DFT results

| Formula | Space group | System | Theory | Remark | Result |
|---|---|---|---|---|---|
| Pd2Si | Fm-3m | Ga substituting for Si, 1 in 8 | r2SCAN | - | cell parameter a 5.704 Å; doped-site bond distance d_avg, averaged over the 8 nearest neighbours 2.524 Å; change in average atomic volume 0.653 % |
| Ba2Pd6GaAl | R-3 | - | HSE06 | - | mean density of states in a window of roughly ±0.2 eV centred on E_F 0.162 states/eV per atom |
| Pb2AgClBr4 | C2/m | substitutional In on the Pb site, substitution level 1/6 | DD-RSH-CAM | doubtful | computed largest spacing between adjacent energy levels near the Fermi level 1.334 eV |
| La2NiS | Cmcm | (001) surface, 6.2 Å film | HSE06 | doubtful: it includes the strain energy of another functional's geometry | surface energy σ 0.98 J/m^2 |
| In5Ga2P3Sb4 | Cm | neutral In interstitial, 42-atom cell | r2SCAN | - | maximum host-atom displacement 1.836 Å |
| Ni3S2 | R32 | - | LDA | - | mean density of states in a window of roughly ±0.2 eV centred on E_F 0.397 states/eV per atom |
| AlV4C2P | P-6m2 | (11-20)-oriented surface, 5.9 Å thick layer | HSE06 | doubtful: it includes the strain energy of another functional's geometry | surface energy σ 2.94 J/m^2 |
| Zr4Hf2CN5 | Pmmm | substitutional O on the N site (site 1 of 3), substitution level 1/20 | BEEF-vdW | doubtful: it includes the strain energy of another functional's geometry | substitution energy -1.55 eV |
| MoPd5 | Cmmm | neutral Mo vacancy, 36-atom cell | r2SCAN | - | average displacement of first-nearest-neighbor atoms away from the defect site 0.011 Å; maximum host-atom displacement 0.068 Å |
| Ni9Co3Fe4 | P-4m2 | substitutional Pd on the Ni site (site 3 of 5), 11.1% Pd substitution | PBEsol+SOC | - | mean density of states in a window of roughly ±0.4 eV centred on E_F 0.847 states/eV per atom; total magnetic moment per cell 21.28 μ_B; maximum spin magnetic moment on a single atom 2.918 μ_B; largest magnitude of the atomic orbital moment μ_L 0.072 μ_B |
| In4P3Sb | P1 | neutral missing In atom (site 1 of 4), 32 atoms/cell | r2SCAN | - | average displacement of first-nearest-neighbor atoms away from the defect site -0.666 Å; maximum host-atom displacement 2.373 Å |
| Zr2AgAl | I4/mmm | (100) surface, 4.3 Å film | r2SCAN | - | mean density of states in a window of roughly ±0.2 eV centred on E_F 1.690 states/eV per atom |